{"formula": "CaMgCdP2", "sg": "P3m1, trigonal", "xc": "r2SCAN", "ΔEf [eV/atom]": -0.94}
{"formula": "Zr3Ru2OsB3", "sg": "P2/m, monoclinic", "xc": "r2SCAN", "ΔEf [eV/atom]": -0.75}